{"formula": "freestanding (011)-oriented ZrO2 thin film 8 cation layers thick, cut from the ferroelectric orthorhombic Pca2_1 phase", "case": "polar axis [001], substitutions of 2 F for one O, 1 per side per 38 Å², surfaces named by the polarization before relaxation", "xc": "LDA on r2SCAN+rVV10 geometries", "remark": "not checked against measurements", "energy of the crystal that it was cut from relative to the bulk monoclinic (P21/c) phase [meV per cation]": 40.1}
{"formula": "freestanding (011)-oriented HfO2 thin film 8 cation layers thick, cut from the ferroelectric orthorhombic Pca2_1 phase", "case": "[001] polar axis, 1×2 in-plane cell, 1 OH⁻ per 74 Å² cell bound to the positive side, each balanced by one H⁺ bound to the negative side", "xc": "LDA on r2SCAN+rVV10 geometries", "remark": "not checked against measurements", "energy of the crystal that it was cut from relative to the bulk monoclinic (P21/c) phase [meV per cation]": 48.6}
{"formula": "freestanding (101)-oriented tetragonal Hf0.5Zr0.5O2 (P42/nmc) thin film with a thickness of 8 cation layers", "case": "Miller indices referred to a 3.6 × 3.6 × 5.2 Å cell, alternating Hf and Zr planes, 4 O each replaced by 2 F per surface per 45 Å² cell", "xc": "one-shot HSE06 on r2SCAN+rVV10 orbitals and geometries", "remark": "not checked against measurements", "energy of the crystal that it was cut from relative to the bulk monoclinic (P21/c) phase [meV per cation]": 125.9}